[r²SCAN] orthorhombic PbSnO₄ in Cmmm: bulk elastic modulus = 172 GPa
[r²SCAN] hexagonal LaNi₄Ga in P6̄m2: ρ = 8.34 g/cm3, signed distance to the hull of all other phases (positive above) = 35 meV/atom, cohesive energy Ec = 4.60 eV atom⁻¹, D(EF) = 0.56 per eV per atom
[r²SCAN] orthorhombic ScNiSi in Pnma: total magnetic moment per atom = 0.00 μB per atom
[r²SCAN] CoPd8 in I4/mmm: total magnetic moment per atom = 0.52 μB per atom